crystal & case & functional & La 5d component of the MO emptied upon vertical ionization [%] & La 6s component of the MO emptied upon vertical ionization [%] & weight of the vertical-ionisation hole orbital outside the span of the occupied free-atom shells [%] & hole-orbital RMS radius (vertical ionisation) [Å] \\
\hline
gaseous La(iPr-fmd)2 & name: bis(N,N'-diisopropylformamidinato)lanthanum & ωB97M-V//ωB97X-D3(BJ) & 45 & 42 & 10 & 2.2 \\